1. AgLiTeBr₆ (space group R3): r2SCAN+D3(BJ) (remark: doubtful) mean electron effective mass 2.97 m_e
2. GaInScN₃ (space group P3m1): SCAN calculated band gap 2.03 eV
3. SnHfSi2O7 (space group C2): HSE calculated smallest direct gap 4.178 eV
4. ordered Ga₀.₆Al₀.₄As (space group I4̄m2), in the Ga₃Al₂P₅ lattice: HSE calculated smallest direct gap 2.026 eV; vs observed: Ga0.6Al0.4As (alloy, F-43m): band gap 1.92 eV (film, 296 K, band-edge photoluminescence peak energy, composition by AES)
5. V₃S₂ (space group I4/mmm): HSE density of states within about 0.2 eV of the Fermi level 0.601 states/eV per atom
6. MgCN₂ (space group R3̄m): r²SCAN (remark: doubtful: two programs disagree under PBEsol) mean lattice thermal conductivity at 300 K 27.05 W/(m K), lattice thermal conductivity across the c axis at 300 K 25.80 W/(m K), lattice thermal conductivity along the c axis at 300 K 29.57 W/(m K), mean lattice thermal conductivity at 300 K with a single isotope of each element 28.08 W/(m K)
7. MgCs₂I₂Cl₂ (space group I4/mmm): HSE calculated band gap 4.48 eV
8. Ga₂In₂Zn₄SrBa (space group Amm2): PET-OMat-S (machine-learned potential) shear modulus (Hill average) 20.91 GPa, Young's modulus (Hill average) 53.91 GPa, Poisson's ratio (Hill average) 0.289, longitudinal speed of sound in a polycrystal 3.442 km/s, transverse speed of sound in a polycrystal 1.875 km/s, elastic Debye temperature 216.2 K
9. HfMgN₂ (space group R3̄m): GGA-PBEsol (remark: without LO-TO splitting) highest zone-center phonon frequency 649 cm-1
10. HI (space group Cmc2₁), at a pressure of 1 GPa: HSE06+D3 lattice constant a 6.538 Å, lattice constant b 5.663 Å, lattice constant c 5.799 Å, density 3.957 g/cm³, mean distance to the nearest neighbour 1.634 Å, mean distance from the I site to its first shell of neighbours 1.634 Å; vs observed: HI (phase not stated) at ambient pressure: density 3.58 g/cm³ (corrected to 0 K)
11. InCu₄Sc (space group F4̄3m), ε_[001] = +2.4%, uniaxial: PET-OMat-S (machine-learned potential) (remark: without LO-TO splitting) highest zone-center phonon frequency 291 cm-1
12. NiCaSe₂ (space group Cmcm): DFT-LDA calculated band gap 0.00 eV